DFT results

1. Ag2KP2Rb3 (Pm), Ag-site Cd, 1 in 8: r2SCAN+rVV10 ΔE_sub 0.82 eV
2. Al3CuRh2 (P2/m): r²SCAN cell volume per atom 13.2 Å³/atom
3. HgZn3Se4 (P3m1), neutral Zn vacancy (site 2 of 3), 32-atom cell: GGA-PBEsol computed largest spacing between adjacent energy levels near the Fermi level 0.580 eV, computed gap between the highest occupied and lowest unoccupied levels 0.000 eV
4. Co3Cu4 (I4mm), (100) face, 3.7 Å film: MEAM (force field) surface energy γ 1.68 J m⁻²
5. Ca5LaN4 (C2/m): GGA-PBEsol cell volume per atom 20.0 Å³/atom
6. RhNiCuGa (F-43m), (110) surface, 10.2 Å film: optB88-vdW work function 4.87 eV
7. Ag4Ge2HgS7 (Cc), S-site Bi (site 2 of 7), 1 in 14: M05-2X (remark: doubtful: a missing or small moment may come from starting with too little spin, or none) computed largest spacing between adjacent energy levels near the Fermi level 0.742 eV, computed gap between the highest occupied and lowest unoccupied levels 0.000 eV, net spin magnetic moment per cell 0.000 μB, highest spin magnetic moment among all atomic sites 0.000 μB
8. Cd5HgSe4Te2 (Cm), Te-site Bi (next to 3 Cd and 1 Hg), 1 in 6: PET-MAD-S 1.6 (machine-learned potential) ΔE_sub 1.76 eV
9. RbCuMnTe2 (Imm2), neutral Te-on-Mn antisite, 30-atom cell: r²SCAN net spin magnetic moment per cell 5.001 μB, highest spin magnetic moment among all atomic sites 4.195 μB
10. HgGaTeI, neutral Ga-on-Te antisite in a sheet, 36-atom cell: HSE03 (remark: doubtful) ionisation energy 5.04 eV
11. PdSeO3 (C2/m), sheet, 3 layers: HISS m_e* 1.01 mₑ
12. HfPdTaTi (P4mm), (110) face, 6.8 Å film: HISS (remark: doubtful: it includes the strain energy of another functional's geometry) surface energy γ 2.17 J m⁻²
13. AgFe2Pd8 (C2/m): GGA-PBEsol (remark: without LO-TO splitting) top zone-centre optical mode 221 cm⁻¹
14. Cr3Si-type Nb3Rh: r2SCAN+rVV10 DOS near E_F (about ±0.4 eV) 0.816 states/eV per atom
15. BaAgInP2 (C2/m), (110) surface, 8.1 Å film: vdW-DF-C09 computed lowest direct band-gap energy E_dir 0.978 eV
16. AuCuHfIn, (110)-cut slab, about 9 Å thick, with Ag for the outermost Cu: HSE work function 4.69 eV
17. GeIrMnRu (F-43m), (110) face, 8.5 Å film: r2SCAN+rVV10 net magnetic moment μ 0.89 μ_B/atom
18. Y6Ag4AlGa (C2/m): GGA-PBEsol aggregate compressional wave velocity V_P 4.215 km/s, isotropic aggregate V_S 2.162 km/s, Debye temperature from elastic constants 253.9 K
19. S2SnSr (Pmn2_1), (100) face, 8.3 Å film: WC CBM depth below vacuum 3.20 eV
20. InP (indium monophosphide) (P4_2/mnm), (001) face, 18.7 Å film: HISS ionisation energy 5.79 eV; vs measured: InP (F-43m): ionisation energy = 5.75 eV
21. hexagonal InGaO3 (P63/mmc), Ni substituting for Ga, 1 in 8: AM05+U net spin magnetic moment per cell 3.003 μB, highest spin magnetic moment among all atomic sites 2.094 μB
22. L12 Pt3Sn (Pm-3m): r2SCAN+SOC DOS near E_F (about ±0.4 eV) 0.324 states/eV per atom
23. CoNi4PdPt2Si4 (I4mm): HSE DOS near E_F (about ±0.4 eV) 0.200 states/eV per atom, Γ-point frequency of the computational cell's topmost phonon branch 468.2 cm⁻¹, PtPdNi2Si2–PtCoNi2Si2 mixing energy (P4mm endmembers as reference) -10.04 meV/atom
24. LaPdBi2 (P4/nmm), (100) surface, 9.3 Å film: r2SCAN+SOC DOS near E_F (about ±0.2 eV) 0.632 states/eV per atom